According to SevenNet-0 (machine-learned potential), Fe5Ni in Cmmm has a shear modulus (Hill average) of 51.24 GPa and a Young's modulus (Hill average) of 127.3 GPa. According to DFT-PBE, Al3As4B in P-43m has a shear modulus (Hill average) of 48.74 GPa, a Young's modulus (Hill average) of 120.8 GPa, a highest zone-centre vibration of the computed cell of 509.1 cm⁻¹, an energy of mixing from BAs and AlAs in the F-43m structure of 132.8 meV/atom, a Poisson's ratio (Hill average) of 0.239 and a Vickers hardness (empirical estimate) of 7.359 GPa. At the GFN1-xTB (tight binding) level, Ge2PbSi20Sn in P1 shows a shear modulus (Hill average) of 38.86 GPa, a Young's modulus (Hill average) of 99.63 GPa, a highest zone-centre vibration of the computed cell of 456.8 cm⁻¹, an energy of mixing from SnGeSi10 and PbGeSi10 in the Cm structure of 0.604 meV/atom, a Poisson's ratio (Hill average) of 0.282 and a longitudinal speed of sound in a polycrystal of 6.447 km/s. At the MACE-MPA-0 (machine-learned potential) level, ScBiAl2O6 in R3 shows a shear modulus (Hill average) of 86.04 GPa, a Young's modulus (Hill average) of 216.3 GPa, an elastic constant C11 of 320.6 GPa, an elastic constant C12 of 135.0 GPa, an elastic constant C13 of 66.19 GPa and an elastic constant C33 of 211.4 GPa.